Calculated properties

| Compound | Symmetry | System | Functional | Remark | Result |
|---|---|---|---|---|---|
| Ge2BiGaTe5 | R3m | - | DFT-LDA | doubtful: it includes the strain energy of another functional's geometry | energy of formation -0.11 eV per atom |
| trigonal Rh₂Cu intermetallic | P3̄m1 | neutral Cu-on-Rh antisite (Cu_Rh), 27-atom cell | r²SCAN | - | mean outward shift of the defect site's first shell of neighbours -0.010 Å; largest shift of a host atom 0.028 Å |
| monoclinic ordered Sc₂Hf₀.₅Ti₀.₅O₅ | Cm | Sc-site Cd (Cd_Sc) (site 1 of 4), 1 in 12 | GGA-PBEsol | - | net spin moment of the cell 1 μB; largest spin moment on one atom 0.258 μB |
| tetragonal ordered Ba₂.₅Ca₀.₅Mg₂ | P4/mmm | (101) surface, 12.7 Å film | AM05 | doubtful: it includes the strain energy of another functional's geometry | surface energy 0.74 J/m² |
| Cu2SnCl6 | R3 | I substituting for Cl (site 2 of 2), 1 in 24 | DFT-LDA | doubtful: it includes the strain energy of another functional's geometry | substitution energy 0.65 eV |
| orthorhombic Mg₂Cd₄SeTe₅ | Pmm2 | - | optPBE-vdW | - | theoretical widest gap near the Fermi level 1.052 eV; theoretical gap between filled and empty levels 1.052 eV |
| monoclinic VB₂F₈ | C2/m | neutral Li interstitial (Liᵢ), 33-atom cell, from the pure elements | r²SCAN+D3(BJ) | doubtful | defect formation energy -0.27 eV |
| monoclinic WVS₂Se₂ | Pm | neutral S self-interstitial (Sᵢ), 24-atom cell, from the pure elements | PET-OMat-S (machine-learned potential) | doubtful: it includes the strain energy of another functional's geometry | defect formation energy 1.94 eV |
| SrCaHgAs2 | Cmc21 | (010) surface, 17.0 Å film | GGA-PBEsol | - | theoretical band gap 0.22 eV |
| rhombohedral titanium indium nitride (Ti₂InN) | R3̄m | - | r²SCAN+SOC | - | density of states within about 0.2 eV of the Fermi level 0.602 states/eV per atom; mean Fermi velocity 2.606 10⁵ m/s |
| trigonal strontium lanthanum zinc silicide (SrLaZn₂Si₂) | P3̄m1 | (112̄0) surface, 4.2 Å film | PET-OMat-S (machine-learned potential) | - | surface energy 0.94 J/m² |
| trigonal Au₇In₃ intermetallic | P3̄c1 | - | PET-MAD-S 1.6 (machine-learned potential) | - | shear modulus (Hill average) 13.96 GPa; Young's modulus (Hill average) 39.79 GPa; elastic constant C11 108.0 GPa; elastic constant C12 75.37 GPa; elastic constant C13 75.64 GPa; elastic constant C33 130.0 GPa |
| cubic copper gallium chromium sulfide (CuGaCr₄S₈) | F4̄3m | neutral Cu self-interstitial (Cuᵢ), 28-atom cell | r²SCAN | not the ground state; doubtful: the moment doesn't fit the electron count, so bands are partly filled on this k-mesh | net spin moment of the cell 23.9 μB; largest spin moment on one atom 2.893 μB |
| tetragonal NiAu intermetallic | P4/nmm | (101) surface, 10.4 Å film | HSE | doubtful: it includes the strain energy of another functional's geometry | surface energy 0.93 J/m² |
| tetragonal HfTiMnRh intermetallic | P4mm | - | r²SCAN | - | lattice constant a 3.102 Å; lattice constant c 6.249 Å |
| Zn2TiO4 | P4322 | As substituting for Zn (6-fold site), 1 in 8 | HSE | doubtful: the cell isn't fully relaxed | substitution energy 3.13 eV |